{"compound": "Zn₅Ca", "space_group": "Pnma", "method": "DFT (r2SCAN)", "distance between nearest zinc atoms [Å]": 2.50, "closest Ca–Zn contact distance [Å]": 3.10}
{"compound": "Ga₄LaSr", "space_group": "P6/mmm", "method": "DFT (r2SCAN)", "Fermi-level density of states [per eV per atom]": 0.27}
{"compound": "SnIrMg", "space_group": "P4/nmm", "method": "DFT (r2SCAN)", "principal EFG component Vzz at the Mg site [×10²¹ V/m²]": -0.51, "Mg quadrupolar asymmetry parameter ηQ": 0.00, "Mg NQCC (absolute value) [MHz]": 2.47, "position of the highest-frequency peak in the magnesium NQR spectrum [MHz]": 0.742, "principal EFG component Vzz at the Sn site [×10²¹ V/m²]": -11.2, "Sn quadrupolar asymmetry parameter ηQ": 0.00}
{"compound": "Pt₉RhMn₂", "space_group": "P4/mmm", "method": "DFT (r2SCAN)", "⟨q_Bader⟩(Mn) [e]": 1.13, "⟨q_Bader⟩(Rh) [e]": 0.31, "⟨q_Bader⟩(Pt) [e]": -0.29}
{"compound": "La2AgZn3Ga4", "space_group": "P-4m2", "method": "DFT (r2SCAN)", "occupation n_5d per La atom": 2.3, "DOS-weighted average of E − EF over occupied La 5d states [eV]": -2.18, "occupation n_4f per La atom": 0.2, "DOS-weighted average of E − EF over occupied La 4f states [eV]": -1.55, "occupation n_4d per Ag atom": 9.7, "DOS-weighted average of E − EF over occupied Ag 4d states [eV]": -5.18}
{"compound": "Au4In2SnBi", "space_group": "Fmmm", "method": "DFT (r2SCAN)", "unscreened Drude plasma frequency ħω_p [eV]": 8.36, "lowest of the three principal unscreened plasma energies [eV]": 8.15, "lowest plasmon excitation energy [eV]": 9.86, "−ε1/ε2 at 633 nm": 0.93, "solar energy absorption of an opaque layer [%]": 16, "visible light transmittance of a 10 nm film [%]": 15}
{"compound": "GaCu₃Sr₂", "space_group": "Fmmm", "method": "DFT (r2SCAN)", "⟨q_Bader⟩(Sr) [e]": 1.36, "⟨q_Bader⟩(Cu) [e]": -0.68, "⟨q_Bader⟩(Ga) [e]": -0.68}
{"compound": "NaCl-type scandium monoselenide", "method": "DFT (r2SCAN)", "intraband plasma frequency [eV]": 6.03, "square root of the mean-square Fermi velocity [×10⁵ m/s]": 6.86, "ρ0 × λ [×10⁻¹⁶ Ω m²]": 9.55}